First-principles data

Crystal & Case & Method & Remark & Bader charge of the attacked Zr [e] & Bader charge of the leaving O [e] \\
\hline
amorphous ZrO2 & reaction Zr-O + HBr → Zr-Br + H-O of one molecule with one Zr-O bond, at one 2.18 Å bond picked as typical, with the attacked Zr bonded to 7 O, and the leaving O to 3 Zr at angles of 102° and 103° to the bond, before the molecule comes & r2SCAN+rVV10 & a learned potential made the glass & 2.66 & -1.29 \\